First-principles data

tetragonal YOs₂Si₂ (space group I4/mmm) by r²SCAN → ρλ figure of merit for c-axis transport 9.346 10⁻¹⁶ Ω m²
YPd2Si2 (space group I4/mmm) by r²SCAN → ρλ figure of merit for c-axis transport 7.523 10⁻¹⁶ Ω m²
trigonal CuAl₂ (space group P-3m1), on the lattice of NiAl2 by GGA-PBEsol → ρλ figure of merit for c-axis transport 13.38 10⁻¹⁶ Ω m²
trigonal ZrNb₂C₃ (space group P-3m1) by r²SCAN → ρλ figure of merit for c-axis transport 13.35 10⁻¹⁶ Ω m²
tetragonal LaMo₂B₂ (space group I4/mmm) by r2SCAN+rVV10 → ρλ figure of merit for c-axis transport 98.10 10⁻¹⁶ Ω m²
hexagonal TiMoCu₂ (space group P-6m2), on the lattice of TiTaCu2 by GGA-PBEsol → ρλ figure of merit for c-axis transport 9.810 10⁻¹⁶ Ω m²
L12 TiPd₃, +0.8% uniaxial strain along [001] by GGA-PBEsol → ρλ figure of merit for c-axis transport 31.56 10⁻¹⁶ Ω m², E_strain 0.530 meV per atom, uniaxial stress σ (positive in tension) 1.517 GPa
HfZrTiN3 (space group I4mm) by r²SCAN → ρλ figure of merit for c-axis transport 19.22 10⁻¹⁶ Ω m²
hexagonal Be (space group P6₃/mmc), +2.4% uniaxial strain along [0001], other dimensions held by r²SCAN → ρλ figure of merit for c-axis transport 29.33 10⁻¹⁶ Ω m², uniaxial stress σ (positive in tension) 9.182 GPa
cubic TiH₂, +2% biaxial strain in the (001) plane by AM05 → ρλ figure of merit for c-axis transport 14.15 10⁻¹⁶ Ω m²
L11 PtCu (space group R-3m) by GGA-PBEsol → ρλ figure of merit for c-axis transport 14.71 10⁻¹⁶ Ω m²
B2 ZrRu, +1.5% biaxial strain in the (001) plane by GGA-PBE → ρλ figure of merit for c-axis transport 17.45 10⁻¹⁶ Ω m², E_strain 8.081 meV per atom, average in-plane stress (σxx + σyy)/2 (tensile > 0) 5.119 GPa
hexagonal TiNb₂CN₂ (space group P-6m2) by GGA-PBEsol → ρλ figure of merit for c-axis transport 12.33 10⁻¹⁶ Ω m², Poisson's ratio (Voigt–Reuss–Hill average) 0.263, aggregate compressional wave velocity VP 8.504 km/s, transverse sound velocity vt of the polycrystalline aggregate 4.825 km/s, ΘD (elastic) 729.3 K
tetragonal LaRuSi₃ (space group I4mm) by GGA-PBEsol → ρλ figure of merit for c-axis transport 12.34 10⁻¹⁶ Ω m²
CaPd2P2 (space group I4/mmm) by GGA-PBEsol → ρλ figure of merit for c-axis transport 9.466 10⁻¹⁶ Ω m²
trigonal Pt₂Al₃ (space group P-3m1), -0.5% uniaxial strain along [0001] by r²SCAN → ρλ figure of merit for c-axis transport 28.25 10⁻¹⁶ Ω m², E_strain 0.330 meV per atom, uniaxial stress σ (positive in tension) -1.370 GPa
4H hexagonal Ag, started as P63/mmc by GGA-PBEsol → ρλ figure of merit for c-axis transport 8.850 10⁻¹⁶ Ω m², E − E_fcc 2.98 meV per atom
tetragonal RuNi (space group P4/mmm) by GGA-PBEsol → ρλ figure of merit for c-axis transport 4.505 10⁻¹⁶ Ω m²
hcp Mg by GGA-PBEsol → ρλ figure of merit for c-axis transport 8.999 10⁻¹⁶ Ω m²
Ti2In (space group I4/mmm) by r²SCAN → ρλ figure of merit for c-axis transport 16.80 10⁻¹⁶ Ω m²
cubic ReO₃, -3% biaxial strain in the (111) plane by GGA-PBEsol → ρλ figure of merit for c-axis transport 12.20 10⁻¹⁶ Ω m², E_strain 23.24 meV per atom, average in-plane stress (σxx + σyy)/2 (tensile > 0) -9.555 GPa
alpha-Ta2C (space group P-3m1), at 6 GPa by GGA-PBEsol → ρλ figure of merit for c-axis transport 19.76 10⁻¹⁶ Ω m²
trigonal Hf₂ZrCN₂ (space group P3m1) by r²SCAN → ρλ figure of merit for c-axis transport 12.16 10⁻¹⁶ Ω m²
δ-Al₃Ni₂ (space group P-3m1), +2% uniaxial strain along [0001] by GGA-PBEsol → ρλ figure of merit for c-axis transport 19.63 10⁻¹⁶ Ω m², uniaxial stress σ (positive in tension) 5.398 GPa
tetragonal YNi₂B₂C (space group I4/mmm), -1% biaxial strain in the (001) plane by GGA-PBEsol → ρλ figure of merit for c-axis transport 10.35 10⁻¹⁶ Ω m², E_strain 2.167 meV per atom, average in-plane stress (σxx + σyy)/2 (tensile > 0) -3.179 GPa
trigonal Al₃N₂As (space group P3m1) by r2SCAN+D3(BJ) → ρλ figure of merit for c-axis transport 27.88 10⁻¹⁶ Ω m²
HfZrC2 (space group P4/mmm), on the lattice of HfTaC2 by GGA-PBEsol → ρλ figure of merit for c-axis transport 28.85 10⁻¹⁶ Ω m²
hexagonal TiTa₂N₃ (space group P-6m2) by GGA-PBEsol → ρλ figure of merit for c-axis transport 94.04 10⁻¹⁶ Ω m²
tetragonal LaRh₂B₂C (space group I4/mmm) by GGA-PBEsol → ρλ figure of merit for c-axis transport 18.59 10⁻¹⁶ Ω m²
hexagonal WC (space group P-6m2), at 2.5 GPa by r²SCAN → ρλ figure of merit for c-axis transport 31.56 10⁻¹⁶ Ω m²
tetragonal TiNbC₂ (space group P4/mmm), 1 + 1 superlattice by GGA-PBE → ρλ figure of merit for c-axis transport 9.662 10⁻¹⁶ Ω m²
L10 TiAl, 1 + 1 superlattice by LDA → ρλ figure of merit for c-axis transport 10.13 10⁻¹⁶ Ω m²